Computed values

Formula & Symmetry & Method & Remark & Mixing energy relative to SrIr$_2$Si$_2$ and LaIr$_2$Si$_2$ in the I4/mmm structure [meV per atom] \\
\hline
Sr2LaIr6Si6 & Fmmm & N12 & doubtful: it includes the strain energy of another functional's geometry & -2.002 \\